First-principles data

* boron dopant replacing silicon at site 1 of atomic plane 5 (coordinated by 4 Si) at the interface between silicon and amorphous Ti0.50Si0.50, wide sample 1: DFT (r2SCAN) volume added by the dopant -10.1 Å³, energy left once the dopant is taken out 0.00012 eV, volume change left once the dopant is taken out, in size 0.022 Å³
* Sn_Si at the a-Ti0.33Si0.67/Si contact (plane 2, site 2, 4 Si neighbours, sample 4): DFT (r2SCAN) volume added by the dopant 5.61 Å³, energy left once the dopant is taken out 0.00036 eV, volume change left once the dopant is taken out, in size 0.056 Å³
* substitutional As on Si site 9 (7 Ti and 1 Si neighbors) in the film of the amorphous Ti0.62Si0.38/Si contact (sample 1): DFT (r2SCAN) volume added by the dopant 1.13 Å³, energy left once the dopant is taken out 0.00033 eV, volume change left once the dopant is taken out, in size 0.16 Å³
* Si0.5Ge0.5 contacted by amorphous Ti0.50(Si,Ge)0.50 (sample 3) with B in place of Ge at site 3 of plane 3 (neighboring atoms: 2 Ge, 2 Si): DFT (r2SCAN) volume added by the dopant -16.3 Å³, energy left once the dopant is taken out 0.0026 eV, volume change left once the dopant is taken out, in size 1.1 Å³
* P for Si in the film (site 1, with 1 Ti and 3 Si as neighbours) at a contact of amorphous Ti0.50Si0.50 on Si, sample 4: DFT (r2SCAN) volume added by the dopant -2.37 Å³, energy left once the dopant is taken out 0.00012 eV, volume change left once the dopant is taken out, in size 0.022 Å³
* In for Si in plane 3 (site 4, with 4 Si as neighbours) at a contact of amorphous Ti0.62Si0.38 on Si, sample 2: DFT (r2SCAN) volume added by the dopant 5.87 Å³, energy left once the dopant is taken out 0.00062 eV, volume change left once the dopant is taken out, in size 0.19 Å³
* Si0.5Ge0.5 contacted by amorphous Ti0.50(Si,Ge)0.50 (sample 22) with As in place of Ge at site 3 of plane 5 (neighboring atoms: 2 Ge, 2 Si): DFT (r2SCAN) volume added by the dopant 1.71 Å³, energy left once the dopant is taken out 0.00079 eV, volume change left once the dopant is taken out, in size 0.40 Å³
* substitutional Ga on Si site 20, coordinated by 6 Ti and 4 Si, on the film side of the interface between Si and amorphous Ti0.50Si0.50 (wide sample 3): DFT (r2SCAN) volume added by the dopant 2.16 Å³, energy left once the dopant is taken out -0.00047 eV, volume change left once the dopant is taken out, in size 0.30 Å³
* substitutional S on Si site 3 (4 Si neighbours) in plane 3 of the a-Ti0.50(Si,Ge)0.50/Si0.5Ge0.5 interface (wide sample 6): DFT (r2SCAN) volume added by the dopant 6.50 Å³, energy left once the dopant is taken out 0.0019 eV, volume change left once the dopant is taken out, in size 0.57 Å³
* substitutional In on Si site 1 (1 Ge and 3 Si neighbors) in layer 2 of the a-Ti0.33(Si,Ge)0.67/Si0.5Ge0.5 interface (sample 4): DFT (r2SCAN) volume added by the dopant 8.11 Å³, energy left once the dopant is taken out 0.00066 eV, volume change left once the dopant is taken out, in size 0.15 Å³
* substitutional C on Si site 10 (6 Ti and 1 Si neighbors) in the film of the amorphous Ti0.50Si0.50/Si contact (sample 17): DFT (r2SCAN) volume added by the dopant -10.0 Å³, energy left once the dopant is taken out 0.0012 eV, volume change left once the dopant is taken out, in size 0.23 Å³
* substitutional Ga on Si site 1 (3 Ge and 1 Si neighbors) in layer 3 of the a-Ti0.50(Si,Ge)0.50/Si0.5Ge0.5 interface (sample 4): DFT (r2SCAN) volume added by the dopant -1.43 Å³, energy left once the dopant is taken out 0.00063 eV, volume change left once the dopant is taken out, in size 0.52 Å³
* Se_Si at the a-Ti0.50Si0.50/Si contact (plane 3, site 1, 4 Si neighbours, sample 14): DFT (r2SCAN) (remark: the film changed) volume added by the dopant 20.6 Å³, energy left once the dopant is taken out -0.086 eV, volume change left once the dopant is taken out, in size 4.2 Å³
* substitutional Al on Si site 1 (1 Ge and 3 Si neighbors) in layer 1 of the a-Ti0.33(Si,Ge)0.67/Si0.5Ge0.5 interface (sample 3): DFT (r2SCAN) volume added by the dopant 1.53 Å³, energy left once the dopant is taken out 0.00076 eV, volume change left once the dopant is taken out, in size 0.32 Å³
* substitutional Sb on the Si site (site 1, 4 Ti and 3 Ge neighbors) in the amorphous Ti0.62(Si,Ge)0.38 contact film on Si0.5Ge0.5 (sample 3): DFT (r2SCAN) volume added by the dopant 6.31 Å³, energy left once the dopant is taken out 0.00025 eV, volume change left once the dopant is taken out, in size 0.0073 Å³
* antimony replacing silicon at site 3 (surrounded by 4 Co and 2 Si) in atomic plane 1 of sample 2 of an amorphous Co0.50Si0.50 contact on silicon: DFT (r2SCAN) volume added by the dopant 9.54 Å³, energy left once the dopant is taken out 0.00026 eV, volume change left once the dopant is taken out, in size 0.0085 Å³